Computed values

DFT (r2SCAN) run on MgAl2O4 (space group Cmcm) finished: energy of formation = -3.16 eV/atom; vs measured: MgAl2O4 (spinel, Fd-3m): formation enthalpy -2299.9 kJ/mol
DFT (r2SCAN) run on ScIn7 (space group Fm-3m) finished: energy of formation = -0.15 eV/atom
HSEsol run on ordered Mg₀.₂₅Zn₀.₇₅S (space group P4̄3m) finished: energy of formation = -1.11 eV/atom
r²SCAN+rVV10 run on Tl₂S₃ (thallium(III) sulfide) (space group Cc) finished: energy of formation = -0.26 eV/atom
DFT (r2SCAN) run on Ga₈BiAs₇ (space group F4̄3m) finished: energy of formation = -0.36 eV/atom
DFT (r2SCAN) run on klockmannite CuSe (space group P63/mmc) finished: energy of formation = -0.18 eV/atom; vs measured: formation enthalpy -39.5 kJ/mol (298 K)
r²SCAN+U+rVV10 run on Mg₂Ga₂Ti₂O₉ (space group P3̄c1), non-spin-polarized finished: energy of formation = -2.87 eV/atom
r²SCAN+rVV10 run on CuIn2AsTe2 (space group I-4m2) finished: energy of formation = -0.34 eV/atom
DFT (r2SCAN) run on NbGa3 (space group I4/mmm), no spin finished: energy of formation = -0.35 eV/atom
DFT (r2SCAN) run on FeSbTe (space group P2₁/c), non-spin-polarized finished: energy of formation = 0.03 eV/atom
DFT (r2SCAN) run on Ba₂Nb₂O₇ (space group Cmcm) finished: energy of formation = -3.17 eV/atom
DFT (r2SCAN) run on Na2SrSiS4 (space group I-42m) finished: energy of formation = -1.49 eV/atom
DFT (r2SCAN) run on HfMnGe (space group Pnma) finished: energy of formation = -0.62 eV/atom
r²SCAN+U run on NiTeO₄ (space group P2₁/c) finished: energy of formation = -1.22 eV/atom
DFT (r2SCAN) run on Nd5Ru2O12 (space group C2/m) finished: energy of formation = -2.88 eV/atom
optB86b-vdW run on Ba₂Tl (space group I4/mmm) finished: energy of formation = -0.35 eV/atom